{"formula": "gas-phase dissociative electron attachment e⁻ + InH2Ph → InH2 + Ph⁻", "xc": "r2SCAN-D4//ωB97X-D3(BJ)", "remark": "not checked against measurements", "Eth (thermochemical, 0 K) [eV]": 2.04}
{"formula": "gas-phase dissociative electron attachment e⁻ + ZrF4(OMe2) → ZrF4⁻ + Me2O", "xc": "r2SCAN-D4//ωB97X-D3(BJ)", "remark": "not checked against measurements", "Eth (thermochemical, 0 K) [eV]": 0.26}
{"formula": "gas-phase ion-pair formation e⁻ + GeMe3(CH2tBu) → GeMe2(CH2tBu)⁺ + CH3⁻ + e⁻", "xc": "PBE0-D3(BJ)//ωB97X-D3(BJ)", "remark": "not checked against measurements", "Eth (thermochemical, 0 K) [eV]": 9.35}
{"formula": "gas-phase dissociative electron attachment e⁻ + SnMe3(SMe) → SnMe2(SMe)⁻ + CH3", "xc": "r2SCAN-D4//ωB97X-D3(BJ)", "remark": "not checked against measurements", "Eth (thermochemical, 0 K) [eV]": 0.63}
{"formula": "the gas-phase dissociative electron attachment e⁻ + GeF3Br → GeF3 + Br⁻", "xc": "CCSD(T)//ωB97X-D3(BJ)", "remark": "not checked against measurements", "Eth (thermochemical, 0 K) [eV]": 0.20}
{"formula": "the gas-phase dissociative electron attachment e⁻ + SnCl2(SMe2) → SnCl(SMe2) + Cl⁻", "xc": "PBE0-D3(BJ)//ωB97X-D3(BJ)", "remark": "not checked against measurements", "Eth (thermochemical, 0 K) [eV]": 0.48}
{"formula": "TiClI + Cl⁺ + 2e⁻ channel in the electron ionization of gas-phase TiCl2I", "xc": "B2GP-PLYP-D3(BJ)//ωB97X-D3(BJ)", "remark": "not checked against measurements", "Eth (thermochemical, 0 K) [eV]": 17.32}
{"formula": "gas-phase ion-pair process e⁻ + SnH3(OH) → SnH3⁺ + OH⁻ + e⁻", "xc": "CCSD(T)//ωB97X-D3(BJ)", "remark": "not checked against measurements", "Eth (thermochemical, 0 K) [eV]": 9.73}
{"formula": "gas-phase dissociative ionization e⁻ + Mg(vinyl)Cl → Mg(vinyl) + Cl⁺ + 2 e⁻", "xc": "r2SCAN-D4//ωB97X-D3(BJ)", "remark": "not checked against measurements", "Eth (thermochemical, 0 K) [eV]": 17.85}
{"formula": "gas-phase dissociative ionization e⁻ + dmae → CH2NMe2⁺ + HCHO + 2 e⁻", "case": "parent molecule: 2-dimethylaminoethoxyl radical", "xc": "r2SCAN-D4//ωB97X-D3(BJ)", "remark": "not checked against measurements", "Eth (thermochemical, 0 K) [eV]": 6.11}
{"formula": "reaction SnH3(g) + e⁻ → SnH2(g) + H⁻(g)", "xc": "r2SCAN-D4//ωB97X-D3(BJ)", "remark": "not checked against measurements", "Eth (thermochemical, 0 K) [eV]": 1.48}
{"formula": "gas-phase ion-pair process e⁻ + CuF(OH) → CuF⁺ + OH⁻ + e⁻", "xc": "r2SCAN-D4//ωB97X-D3(BJ)", "remark": "not checked against measurements", "Eth (thermochemical, 0 K) [eV]": 11.98}